{"compound": "beta-Zr", "space_group": "Im-3m", "method": "AM05", "calculated band gap [eV]": 0.00, "observed": "band gap = 0 eV (β (bcc), metallic, no gap)"}